{"compound": "CuNiV4O12", "space_group": "P-1", "method": "r2SCAN+U, with HSE06's ε∞", "static dielectric constant": 13.2}
{"compound": "δ-Ce11O20", "method": "DFT-r2SCAN", "remark": "the magnetic order is undecided", "largest atomic moment [μB]": 0.50, "magnetisation [T]": 0.10, "lead of parallel spins over the best other order [meV per magnetic atom]": 3}
{"compound": "K2ZnH4", "space_group": "Pnma", "method": "DFT-r2SCAN", "density [g/cm³]": 2.16, "energy above competing phases [meV/atom]": -51, "cohesive energy [eV/atom]": 2.11}
{"compound": "LiBi4Nb3O14", "space_group": "C2/c", "method": "evGW0 from r2SCAN", "least direct gap by evGW0 [eV]": 4.43, "experimental value": "band gap 3.0 eV"}
{"compound": "ScV2O6", "space_group": "Cm", "system": "start: HSE06", "method": "spin-polarised G0W0 from HSE06", "margin from the conduction edge up to the lowest empty d level by G0W0 from HSE06 [eV]": 0.00}
{"compound": "Ruddlesden-Popper Ba2SnO4", "method": "HSE06, of the electrons alone, at long wavelengths", "birefringence": 0.025, "refractive index": 1.951}
{"compound": "Au8GeS6", "space_group": "Pna21", "system": "(100) surface", "method": "DFT-r2SCAN", "surface energy [J/m²]": 0.24}
{"compound": "Sr2Si5N8", "space_group": "Pmn21", "method": "DFT-HSE06", "theoretical least direct gap [eV]": 4.53, "experimental value": "optical gap 4.4 eV (approximate, reflection spectrum)"}
{"compound": "MgTc", "space_group": "Pm-3m", "method": "r2SCAN+rVV10", "bulk modulus [GPa]": 108}
{"compound": "SrRuO4(114) surface", "space_group": "I41/a", "method": "DFT-r2SCAN", "remark": "perhaps lowered by a distortion", "surface energy [J/m²]": 0.52}
{"compound": "Pd5Se", "space_group": "C2/m", "method": "DFT-r2SCAN", "mean ε2 of the transitions between bands from 800 to 2500 nm": 45.8, "mean absorption of a small sphere in water from 700 to 1350 nm [μm² per μm³]": 4.1, "mean absorption of a small sphere in water from 400 to 700 nm [μm² per μm³]": 16.5}
{"compound": "GaAlO3(0001) surface", "space_group": "R32", "method": "DFT-r2SCAN", "surface energy [J/m²]": 1.52}
{"compound": "wurtzite BP", "method": "Boltzmann equation in the hybrid HSE06", "share of the lattice thermal conductivity that is tunnelling between modes at 300 K by the Boltzmann equation in HSE06 [%]": 0.01, "ratio of the best direction's lattice thermal conductivity to the worst's at 300 K by the Boltzmann equation in HSE06": 1.24, "lattice thermal conductivity in HSE06 at 300 K in the worst direction [W/(m K)]": 408.1, "mean width of the phonons, as a share of their frequency, at 300 K by the Boltzmann equation in HSE06 [%]": 0.14, "mean lattice thermal conductivity at 300 K by the Boltzmann equation in HSE06 [W/(m K)]": 472.32, "experimental value": "BP (zincblende, F-43m): thermal conductivity 4.6 W/(cm K), or 460 W/(m K)"}
{"compound": "BaZnB2O5", "space_group": "C2", "method": "DFT-r2SCAN", "formation energy [eV per atom]": -2.61}
{"compound": "Zn2NI", "space_group": "Pnma", "system": "temperature: 300", "method": "Boltzmann equation in PBEsol", "mean lattice thermal conductivity at 300 K by the Boltzmann equation in PBEsol [W/(m K)]": 1.53, "lattice thermal conductivity in its worst direction at 300 K by the Boltzmann equation in PBEsol [W/(m K)]": 1.32, "ratio of the best direction's lattice thermal conductivity to the worst's at 300 K by the Boltzmann equation in PBEsol": 1.41, "mean width of the phonons, as a share of their frequency, at 300 K by the Boltzmann equation in PBEsol [%]": 5.60, "share of the lattice thermal conductivity that is tunnelling between modes at 300 K by the Boltzmann equation in PBEsol [%]": 18.00}
{"compound": "Y6IrO12", "space_group": "R-3", "method": "DFT-r2SCAN", "formation energy [eV per atom]": -3.26}
{"compound": "NbAl3", "space_group": "Pm-3m", "method": "r2SCAN+rVV10", "net magnetic moment [μB per atom]": 0.00}
{"compound": "Li4MgHg3", "space_group": "Immm", "method": "DFT-r2SCAN", "formation energy [eV per atom]": -0.32}
{"compound": "CaH4As2O8", "space_group": "P-1", "method": "BSE on r2SCAN", "linear dichroism of the O K edge [Mb]": 7.86, "depth of the O K edge's first peak under the conduction band by the Bethe-Salpeter equation [eV]": 2.7}
{"compound": "beta-Al2TiO5", "space_group": "Cmcm", "method": "DFT-HSE06", "lattice thermal conductivity in its best direction at 300 K by the Boltzmann equation in HSE06 [W/(m K)]": 12.55}
{"compound": "AgCuCdSiSe4", "space_group": "I-4", "method": "strained cells' stresses (r2SCAN)", "longitudinal modulus, as AMSET was given it [GPa]": 87}
{"compound": "antiperovskite Ti3AlN(100) surface", "method": "DFT-r2SCAN", "surface energy [J/m²]": 1.80}
{"compound": "Ti3Co4Ga", "space_group": "R-3m", "method": "DFT-r2SCAN", "mean screening shift of Co 2p3/2 [eV]": -0.05}
{"compound": "Mn2Fe21B6", "space_group": "Fm-3m", "method": "DFT-r2SCAN", "remark": "the magnetic order is undecided", "net magnetic moment [μB per atom]": 1.45}
{"compound": "NiTeO3", "space_group": "Pnma", "method": "r2SCAN+U", "remark": "without scattering by spins", "lattice thermal conductivity along a at 300 K by the Boltzmann equation in r2SCAN+U [W/(m K)]": 4.46, "lattice thermal conductivity along b at 300 K by the Boltzmann equation in r2SCAN+U [W/(m K)]": 4.82, "lattice thermal conductivity along c at 300 K by the Boltzmann equation in r2SCAN+U [W/(m K)]": 4.39, "lattice thermal conductivity in its best direction at 300 K by the Boltzmann equation in r2SCAN+U [W/(m K)]": 4.82, "mean lattice thermal conductivity with one isotope of each element at 300 K by the Boltzmann equation in r2SCAN+U [W/(m K)]": 4.61}
{"compound": "Be2Si2AsP3", "space_group": "C2", "method": "DFT-HSE06", "theoretical band gap [eV]": 1.65}
{"compound": "SrV2(PO4)2F2", "space_group": "P1", "method": "Boltzmann equation in r2SCAN+U", "share of the lattice thermal conductivity that is tunnelling between modes at 300 K by the Boltzmann equation in r2SCAN+U [%]": 11.18, "mean width of the phonons, as a share of their frequency, at 300 K by the Boltzmann equation in r2SCAN+U [%]": 2.03}
{"compound": "Hf2Zr2C3(101) surface", "space_group": "C2/m", "method": "DFT-r2SCAN", "work function [eV]": 3.28}
{"compound": "TaV2C", "space_group": "Cmcm", "method": "DFT-r2SCAN", "remark": "with spin-orbit coupling", "energy above competing phases [meV/atom]": 61}
{"compound": "Gd3Ni6Si2", "space_group": "Im-3m", "method": "DFT-r2SCAN", "shear modulus [GPa]": 68, "Young's modulus [GPa]": 172}
{"compound": "Pr3SbTe2", "space_group": "C2/m", "method": "r2SCAN+rVV10", "contrast of the reflectance between polarisations at 633 nm [points]": 1, "redness a* less yellowness b*": 2.6}
{"compound": "stannite-type Cu2CdGeTe4", "method": "r2SCAN+rVV10", "shear modulus [GPa]": 23, "Young's modulus [GPa]": 59}